Computed values

As1 N2 P1 Ta4 (P-6m2) / MACE-MPA-0 (machine-learned potential) / incompressibility 266 GPa
KN3 (R-3m) / vdW-DF-cx / theoretical band gap E_g 4.32 eV
Nb6RuIr (Pm-3) / PBEsol / average volume per atom 16.6 Å3/atom
As2 Cu6 O6 S1 Se1 (R3) / PBEsol / lowest optical-branch frequency at the BZ center (negative for an imaginary mode) -51.72 cm^-1
As1 B2 P1 (Pmc2_1), biaxially strained by +1.2% in the (001) plane / HSE06 / cell length a 3.307 Å / unit cell dimension b 5.732 Å / c lattice constant 5.409 Å / ρ_calc 4.131 g/cm^3 / mean nearest-neighbour distance 1.998 Å / minimum first-shell distance around As 2.061 Å
Ag1 Cs1 Si2 (P4_2/mmc) / PBEsol / electron effective mass m* 0.23 m_e
CdCuO2 (I-42d) / r2SCAN+rVV10 / density of states within about 0.2 eV of the Fermi energy 0.374 states/eV per atom / spin polarization P close to the Fermi level -96.96 % / max. atomic spin moment m_s 0.632 μ_B
Al1 As1 In2 P2 (I-4m2), biaxially strained by +0.8% in the (001) plane / PBEsol / lowest optical-branch frequency at the BZ center (negative for an imaginary mode) 57.25 cm^-1 / isotropic average of the lattice thermal conductivity tensor at 300 K 18.84 W/(m·K) / κ_lat ⊥ c at 300 K 21.95 W/(m·K) / κ_l,avg (300 K, no isotope scattering) 18.87 W/(m·K)
Ge1 N4 Si1 Zn2 (I-4), biaxially strained by -1% in the (001) plane / HSE06 / theoretical band gap E_g 4.10 eV
LaAu2B2C (I4/mmm) / r2SCAN / density of states within about 0.2 eV of the Fermi energy 0.255 states/eV per atom
Au1 Cu1 In2 Te4 (I-42m), at the lattice parameters of AgCuIn2Te4 / PBEsol (remark: without LO-TO splitting) / ω_max(Γ) 173 cm^-1
Al1 In1 Zr4 (P-6m2) / TM / density of states within about 0.2 eV of the Fermi energy 1.007 states/eV per atom
Hf1 Pd2 V2 (Cmcm) / PBEsol / average volume per atom 15.2 Å3/atom
C4 Cs1 K1 Na2 (Pmm2) / LDA / formation energy referenced to the Pmmn phases of KNaC2 and CsNaC2 20.08 meV/atom
Fe1 Hf5 S6 (P-31m) / optPBE-vdW (remark: not the ground state) / formation energy -1.29 eV atom⁻¹
TiMnAu4 (Cmmm) / r2SCAN / net spin moment 0.79 Bohr magnetons per atom
Ga1 Hf2 Si3 (R-3m), at the lattice parameters of Hf2GaAl3 / v2-sregTM / density of states within about 0.2 eV of the Fermi energy 0.578 states/eV per atom
Pb5 S2 Se3 (I4/mmm), (001) biaxial strain, ε_∥ = +3%, ε_⊥ = 0 / DSH+SOC / theoretical band gap E_g 0.38 eV
Pb4CdSTe4 (R3m) / PBEsol / incompressibility 50 GPa
Ac1 Rb2 S3 Te1 Y1 (Pm) / PBEsol / average volume per atom 31.6 Å3/atom
Cu1 Pd1 Rh1 Ti1 (Pmmm) / vdW-DF3-opt1 / average volume per atom 13.6 Å3/atom
F6 La1 Pb1 Rb1 (P3) / SevenNet-0 (machine-learned potential) / elastic stiffness c44 19.56 GPa / Poisson's ratio (Hill) 0.314 / longitudinal wave velocity of the polycrystalline aggregate 3.578 km s⁻¹ / shear sound speed (polycrystalline) 1.863 km s⁻¹ / Debye temperature from elastic constants 242.2 K
Pb1 Rh4 Si3 Y4 (I4mm) / PBEsol / average volume per atom 19.4 Å3/atom
Nb1 O9 Sn2 Sr3 (P-3m1), at the lattice parameters of Ba3NbSn2O9 / r2SCAN (remark: without LO-TO splitting) / ω_max(Γ) 592 cm^-1